First-principles data

Calculations on Fe_{Ga}–V_{N} in gallium nitride (GaN) (net spin 4 μB at charge +2 and 5 μB at charge +1) with DFT-r2SCAN (remark: from an extrapolated curve; such barriers missed their lab check, and real ones can be far lower) yield a nonradiative electron capture barrier in the Marcus approximation, charge state +2 before capture of 0.63 eV and a non-radiative hole-capture barrier by Marcus theory, starting from charge state +1 of 0.13 eV.